DFT results

BiInSe3, 2D slab, strained -1.6% along both in-plane axes / HSE06@PBE (remark: doubtful) / VBM depth below vacuum 6.54 eV
CrAlBr6, 2D slab, fixed CrFeBr6 cell / DFT (LDA) / VBM depth below vacuum 6.65 eV
Sb2S3, sheet, +4.8% uniaxial strain along a shortest lattice vector / HSE06@PBE / VBM depth below vacuum 6.06 eV
ordered MoSe0.5S1.5, 2D slab, +1.6% uniaxial strain along the shortest lattice vector / DFT (PBEsol) / VBM depth below vacuum 5.80 eV
WMoO6, sheet, -1.2% uniaxial strain along a shortest lattice vector / PW91 (remark: doubtful) / VBM depth below vacuum 8.05 eV
GeSSe, 2D slab / TPSS / VBM depth below vacuum 5.63 eV
ordered Hf0.5Zr0.5O2, 2D slab / HSE06@PBE / VBM depth below vacuum 9.06 eV
BiSbS3, sheet / DFT (r2SCAN) / VBM depth below vacuum 6.11 eV
titanium disulfide, 2D slab, fixed TiSe2 cell / DFT (LDA) / VBM depth below vacuum 6.01 eV
indium monoselenide, 2D slab / PBE+D4 / VBM depth below vacuum 6.11 eV
gallium selenide, 2D slab, strained -2% along both in-plane axes / DFT (PBEsol) / VBM depth below vacuum 5.96 eV
indium monosulfide, 2D slab / DFT (PBEsol) / VBM depth below vacuum 6.40 eV
As2O2ClBr, sheet / DFT (PBEsol) / VBM depth below vacuum 7.02 eV
LiCuBr2, 2D slab, uniaxial strain εyy = -1%, y in-plane and ⊥ shortest lattice vector / HSE06+D3(BJ) (remark: doubtful: the reference from which the result counts may be unsound) / VBM depth below vacuum 6.76 eV
tungsten dioxide, 2D slab / DFT (PBE) / VBM depth below vacuum 6.35 eV
potassium iodide, 2D slab / DFT (LDA) / VBM depth below vacuum 5.79 eV